aqueous cleavage of the Si-O bond of Si-OH at a corner of the cage Si4O6, whose other corners bear H (a cluster model of SiO2) by water (helped by H3PO4), associative attack at 1 molar etchant, with 3 more water molecules included explicitly / PBE0-D3(BJ)/SMD//B3LYP-D4 (remark: this method missed its lab check; in ωB97M-V/SMD it lies below a neighboring minimum, so is no barrier from that side) / Gibbs energy of the third transition state relative to the separated reactants (2 H transfers, 25 °C): 42.0 kJ/mol
GaN with dual cation substitution by Mg (16.7%) and Si (16.7%) in the layered-hexagonal (h-BN-type) phase, layers held planar, in-plane cell vectors of the wurtzite phase's (0001) plane scaled by +2% biaxial strain, one special quasi-random Ga32Mg8Si8N48 cell / HSE06 on r²SCAN+rVV10 geometries (remark: this method missed its lab check) / calculated band gap (counting any defect levels): 2.87 eV
silicon (100) surface in the 2×1 reconstruction with one fluorine atom at each end of every dimer, etch step (*Si)2(*SiF)SiF + Cl2(g) → (*Si)2SiClF + *SiClF (Cl2 breaking the Si-Si dimer bond), lateral cell size: 1.18 nm² / RPBE//r²SCAN+rVV10 (remark: r2SCAN+rVV10 missed its lab check on barriers; a lower path may exist; for an etchant aimed at that atom, though a free one may go elsewhere) / activation barrier (from the adsorbed state): 0.53 eV / transition-state energy (relative to the separated reactants): 0.71 eV / overall barrier (largest rise from any state to a later one): 0.71 eV
zinc oxide (ZnO), N_O–Na_Zn complex, charge -1, spin 1/2, about C3v symmetry, nucleus: Zn with 1 N at 1.93 Å and 3 O at 1.98 to 2.01 Å, 1.93 Å from the atom with the most spin, mean of 3 alike / PBEsol on HSE06 geometries (remark: the isotropic part lacks core polarization) / isotropic ⁶⁷Zn hyperfine coupling a: -25.6 MHz / axial ⁶⁷Zn hyperfine coupling b (A∥ = a + 2b): -3.10 MHz
gaseous Ti(tBu)Cl3, name: (tert-butyl)trichlorotitanium / binary-encounter-Bethe (BEB) theory on G0W0 levels//ωB97X-D3(BJ) (remark: not checked against measurements) / total electron-impact ionization cross section at 10 eV: 0.0461 Å² / total electron-impact ionization cross section at 12 eV: 0.365 Å² / total electron-impact ionization cross section at 15 eV: 3.26 Å² / total electron-impact ionization cross section at 20 eV: 9.29 Å² / total electron-impact ionization cross section at 30 eV: 17.5 Å² / total electron-impact ionization cross section at 50 eV: 24.0 Å²
indium phosphide (InP), Cd_In–Se_P complex, most favourable atomic arrangement for each defect charge / DD-r²SCAN / relaxation volume (charge 0): 6.4 Å³ / slope of the formation energy with tensile biaxial strain in the (001) plane (charge 0): -26 meV/% / slope of the formation energy with tensile strain under uniaxial stress along [110] (charge 0, minimum over orientations): -15 meV/% / slope of the formation energy with tensile strain under uniaxial stress along [110] (charge 0, maximum over orientations): -11 meV/%
aqueous cleavage of the Si-O bond of Si(OH)2-O in the ring Si(OH)2O(Si(OH)2O)3 (a cluster model of SiO2) by water (helped by H3PO4), associative attack at 1 molar etchant, with 3 more water molecules included explicitly / r²SCAN-D4/SMD//B3LYP-D4 (remark: this method missed its lab check) / Gibbs energy of the product complex relative to the separated reactants (25 °C): 2.1 kJ/mol
BH3* → BH2* + H* on acac-precovered Ru(10-15) (1.8 acac/nm²), 1.69 nm² cell, acac: acetylacetonate / r²SCAN+rVV10//rev-vdW-DF2 (remark: the same calculation in rev-vdW-DF2 missed its lab check on clean surfaces' barriers; the barrier may be too high, as the path starts above the reactants' lowest state; the clean surface's cell may differ in width) / energy of the transition state less that on the clean surface, both relative to the gas: 0.34 eV
In-Ga-Zn oxide (amorphous, 2:1:2 metal atomic ratio), O atom (bonded to 2 Ga and 2 Zn; to 2 Ga and 1 Zn without the defect; 3.16 Å from the defect) at an O vacancy holding one H (charge -1; as H on metal; the missing O was bonded to 2 In and 2 Zn; nearest metals In at 2.0 Å, Zn at 2.0 Å, In at 2.1 Å, Zn at 2.3 Å and Ga at 3.4 Å) / HSE06 on r²SCAN geometries (remark: such values missed their lab check; a learned potential made the glass; it may ionize in a larger cell; metals trap two of the electrons, and in HSE06 such forms are almost never as stable as charge +1) / quadrupole coupling C_Q of ¹⁷O: 3.75 MHz
Si0.5Ge0.5(100), with OH on each dimer's Si and H on its Ge, on alternate sides of the row, etch step (*Ge)(*GeH)(*Si)Si(OH) + HF(g) + H2O(g) → (*GeH)(*Si)SiF(OH) + *GeH + H2O(g) (HF breaking the Si-Ge back bond, with H2O as the proton's relay), at the Si that starts bonded to O at 1.66, Si at 2.36, Ge at 2.39 and Ge at 2.47 Å, whose 2.39 Å bond breaks, 1.22 nm² cell / transition-state theory on HSE06-D3(BJ)//r²SCAN+rVV10 with a ωB97M-V cluster correction (remark: r2SCAN+rVV10 missed its lab check on barriers; one random arrangement of the alloy) / log10 of the rate constant of crossing the barrier in s⁻¹ (from the adsorbed state, 25 °C): -22.7 / log10 of the rate constant of crossing the barrier in s⁻¹ (from the adsorbed state, 250 °C): -7.7 / log10 of the rate constant of crossing the barrier in s⁻¹ (from the adsorbed state, 600 °C): 0.2
amorphous In-Ga-O with In:Ga = 1:2, O atom (bonded to 3 Ga; 2.44 Å from the defect) at an O vacancy with one H 4.3 Å away (charge +1; as H on metal; the missing O was bonded to 1 In and 2 Ga; the metals nearest to the vacant site are Ga at 1.9 Å, In at 2.0 Å, Ga at 2.3 Å, In at 2.9 Å and Ga at 3.5 Å) / r²SCAN (remark: such values missed their lab check; a learned potential made the glass) / quadrupole coupling C_Q of ¹⁷O: 3.61 MHz / field-gradient asymmetry η: 0.67
fluorinated m-HfO2(-111) (18.3 F/nm²), recoil ejection of HfF from the surface, 22.25 eV recoil along the outward surface normal applied to HfF as a unit, bridging ligands included, 4 Hf-O, 3 Hf-F and 1 F-Hf surface bonds, Hf 2.72 Å beneath the topmost atom, 1.31 nm² supercell, T = 0 K, single MD trajectory, fragment taken as the kicked atoms with any ligands carried along, less any that detached / r²SCAN molecular dynamics (remark: may be off, as the trajectory didn't conserve energy well) / magnetic moment within the departing fragment's atomic spheres (at 247.39 fs): 0.00 μB / magnetic moment within the departing fragment's atomic spheres (at 285.38 fs): 0.00 μB / magnetic moment within the departing fragment's atomic spheres (at 327 fs): 0.00 μB / magnetic moment within the departing fragment's atomic spheres (at 367.49 fs): 0.00 μB
chlorine substituting for oxygen in amorphous indium gallium oxide with In:Ga = 2:1 / HISS (remark: a learned potential made the glass; not checked against measurements; a lower hop is often missed; one hop doesn't show how mobile it is) / standard deviation over sites of the lowest single-hop barrier (charge +1, Cl moves to another place): 0.60 eV
amorphous In-Zn-O with In:Zn = 1:5, O atom (neighbours Zn at 1.89 Å (which has 3 O), Zn at 1.98 Å (4 O), Zn at 2.13 Å (4 O), Zn at 2.15 Å (4 O); 1.61 Å from the defect) at an O vacancy (charge +2; the missing O was bonded to 4 Zn; nearest metals Zn at 1.9 Å, Zn at 1.9 Å, Zn at 2.1 Å, Zn at 2.3 Å and Zn at 3.4 Å), convolved with a 1 eV broadening function, energies calibrated on the observed peak of ZnO / r²SCAN with half a core hole (remark: such values missed their lab check; a learned potential made the glass; includes a lasting rearrangement of the glass) / onset of the O K-edge absorption (where the cross-section reaches 0.25 Mb): 531.41 eV / centroid of the O K-edge absorption (over 528 to 548 eV): 538.43 eV / peak energy of the O K-edge absorption (1st of 3 peaks): 534.5 eV / peak energy of the O K-edge absorption (2nd of 3 peaks): 540.4 eV / peak energy of the O K-edge absorption (3rd of 3 peaks): 544.1 eV
tetragonal (P42/nmc) Hf0.75Zr0.25O2 with Ca on 6.25% of the cation sites and compensating vacancies on 3.12% of the O sites, stress-free, one quasi-random Hf23Zr7Ca2O62 cell / HSE06 on r²SCAN+rVV10 geometries (remark: the same calculation in r2SCAN+rVV10 missed its lab check; the tetragonal cell is distorted, and is tetragonal only on average) / energy relative to the polar Pca21 phase: -14.2 meV per formula unit
first intermediate in the aqueous cleavage of the Si-Ge bond of Si(OH)2-Ge on an edge of a ten-atom cage cut from silicon and capped with H, as on a (100) face, with Si elsewhere (a cluster model of SiGe) by water, 3 further explicit waters, in pure water, associative path; at this point: adduct / ωB97M-V/SMD//B3LYP-D4 / Si-Ge Wiberg bond order (bond to the leaving group): 0.72 / intrinsic atomic orbital charge on the central Si: 1.26 e / intrinsic atomic orbital charge on the leaving Ge: -0.28 e